DFT (PBEsol) predicts that tetragonal IrHf2Si2 [P4/mbm] has a D(E) averaged from about 0.2 eV below to about 0.2 eV above EF of 0.404 states/eV per atom, a polycrystalline shear modulus in the Voigt-Reuss-Hill approximation of 117.3 GPa, a VRH Young's modulus of 294.1 GPa, a second-order elastic constant C11 of 363.8 GPa, a second-order elastic constant C12 of 143.1 GPa and a second-order elastic constant C13 of 128.6 GPa.
HSE03+SOC gives the (100) facet of tetragonal BiZrY [I4/mmm] (t_film = 6.4 Å) (remark: doubtful) a D(E) averaged from about 0.2 eV below to about 0.2 eV above EF of 1.177 states/eV per atom.
DFT (PBEsol) gives Pt4CuSn [C2/m] a D(E) averaged from about 0.2 eV below to about 0.2 eV above EF of 0.535 states/eV per atom, a polycrystalline shear modulus in the Voigt-Reuss-Hill approximation of 47.59 GPa, a VRH Young's modulus of 133.3 GPa, a νH of 0.400, a polycrystalline longitudinal sound velocity of 4.054 km s⁻¹ and a S-wave velocity of the polycrystalline material of 1.655 km s⁻¹.
v2-sregTM predicts that the (11-20) facet of hexagonal Ti4C2AsP [P-6m2] (t_film = 6.3 Å) has a D(E) averaged from about 0.2 eV below to about 0.2 eV above EF of 0.644 states/eV per atom.
optB88-vdW predicts that the (110) facet of cubic BiPdCa [F-43m] (t_film = 7.1 Å) has a D(E) averaged from about 0.2 eV below to about 0.2 eV above EF of 0.846 states/eV per atom.
HSE06 hybrid DFT gives the (0001) surface of Ag8Cu [P-31m] (20.8 Å film) a D(E) averaged from about 0.2 eV below to about 0.2 eV above EF of 0.238 states/eV per atom.
HSE06 hybrid DFT predicts that the (001) facet of orthorhombic Ir2Mo [Cmcm] (t_film = 10.9 Å) has a D(E) averaged from about 0.2 eV below to about 0.2 eV above EF of 0.694 states/eV per atom.
HSE12 predicts that the (100) surface of WRu3 [I4/mmm] (5.7 Å film) (remark: doubtful) has a D(E) averaged from about 0.2 eV below to about 0.2 eV above EF of 0.743 states/eV per atom.
DFT (PBEsol) predicts that the (100) facet of monoclinic CuIr [C2/m] (t_film = 4.3 Å) has a D(E) averaged from about 0.2 eV below to about 0.2 eV above EF of 1.576 states/eV per atom.
DFT (PBEsol) gives the (11-20) facet of hexagonal SnAlTi4C2 [P-6m2] (t_film = 6.2 Å) a D(E) averaged from about 0.2 eV below to about 0.2 eV above EF of 0.792 states/eV per atom.
r2SCAN meta-GGA gives the (010) facet of orthorhombic RhIr2Cr [Ama2] (t_film = 9.3 Å) a D(E) averaged from about 0.2 eV below to about 0.2 eV above EF of 1.075 states/eV per atom, a spin polarization near the Fermi level of 33.47 % and a largest on-site spin moment of 2.953 μ_B.
HSE06 hybrid DFT predicts that the (100) facet of tetragonal Co3Fe [I4/mmm] (t_film = 5.2 Å) has a D(E) averaged from about 0.2 eV below to about 0.2 eV above EF of 0.246 states/eV per atom, a spin polarization near the Fermi level of -25.81 % and a largest on-site spin moment of 3.339 μ_B.
HSE06 hybrid DFT gives monoclinic Ag2La2O5 [C2/m] a D(E) averaged from about 0.2 eV below to about 0.2 eV above EF of 0.199 states/eV per atom.
r2SCAN meta-GGA gives the (110) facet of B19 PtTi [Pmma] (t_film = 5.9 Å) a D(E) averaged from about 0.2 eV below to about 0.2 eV above EF of 0.904 states/eV per atom.
r2SCAN meta-GGA predicts that the (100) facet of monoclinic Al2GaTi3 [C2/m] (t_film = 16.9 Å) has a D(E) averaged from about 0.2 eV below to about 0.2 eV above EF of 0.924 states/eV per atom.
r²SCAN+SOC predicts that the (10-10) surface of CaLa2Te3 [P-3m1] (3.9 Å film) has a D(E) averaged from about 0.2 eV below to about 0.2 eV above EF of 1.112 states/eV per atom.
GAM predicts that the (100) surface of Ta4W [I4/m] (7.3 Å film) has a D(E) averaged from about 0.2 eV below to about 0.2 eV above EF of 1.018 states/eV per atom.
r2SCAN meta-GGA predicts that the (001) surface of TaCo2B4 [Immm] (18.5 Å film) has a D(E) averaged from about 0.2 eV below to about 0.2 eV above EF of 0.380 states/eV per atom.
DFT (PBEsol) predicts that trigonal ZnPd2Ba6 [P-31m] has a D(E) averaged from about 0.2 eV below to about 0.2 eV above EF of 0.560 states/eV per atom, a polycrystalline shear modulus in the Voigt-Reuss-Hill approximation of 8.24 GPa, a VRH Young's modulus of 21.34 GPa, a second-order elastic constant C11 of 28.92 GPa, a second-order elastic constant C12 of 12.84 GPa and a second-order elastic constant C13 of 11.69 GPa.
vdW-DF-C09 predicts that tetragonal Zn5Zr4Ca [P4/mmm] has a D(E) averaged from about 0.2 eV below to about 0.2 eV above EF of 0.485 states/eV per atom.
r2SCAN meta-GGA predicts that the (100) surface of VCoPtPd [I-4m2] (3.7 Å film) (remark: doubtful) has a D(E) averaged from about 0.2 eV below to about 0.2 eV above EF of 0.793 states/eV per atom, a spin polarization near the Fermi level of 24.36 % and a largest on-site spin moment of 1.807 μ_B.
DFT (PBEsol) gives a (100) film of Ta6Nb (about 10 Å thick ({210} on the underlying cubic axes)) a D(E) averaged from about 0.2 eV below to about 0.2 eV above EF of 1.274 states/eV per atom.
BLYP gives the (001) facet of orthorhombic CuZrLa [Cmcm] (t_film = 9.9 Å) a D(E) averaged from about 0.2 eV below to about 0.2 eV above EF of 1.181 states/eV per atom.
r2SCAN meta-GGA predicts that a (10-11) surface slab of Mo3Ti4 (parent-cubic {433} orientation, thickness of about 11 Å, with replacement of the outermost titanium by tantalum) has a D(E) averaged from about 0.2 eV below to about 0.2 eV above EF of 1.391 states/eV per atom.